Simulation summary

InSiTe3 (C2/m)
functional: r²SCAN+rVV10
exfoliation energy per unit area: 16.0 meV/Å²
layer exfoliation energy (ΔE_exf): 69 meV atom⁻¹
E_exf (lower-energy stacking): 16.9 meV/Å²

(0001)-oriented alpha-alumina surface (R-3c), Al termination above 3 O, from the bulk band edges
functional: r²SCAN
EA: -0.45 eV
experimental value: Al2O3 (amorphous): electron affinity = 3 eV